DFT results

r2SCAN+rVV10 predicts that a surface Ru atom (bonded to 9 Ru, and to C and Ru of the adsorbate; level with the adsorbate-free surface's top heavy atom) beside reacted Ru(EtCp)2 (split into C14H16Ru (on Ru) and 2 × H (on Ru)) on clean Ru(0001) (adsorbed at an areal density of 0.99/nm²) (remark: other products may be lower) has a shortest bond length Ru-Ru of 2.61 Å, a longest bond length Ru-Ru of 2.76 Å, a bond length Ru-C (to the adsorbate) of 2.43 Å and a bond length Ru-Ru (to the adsorbate) of 2.92 Å.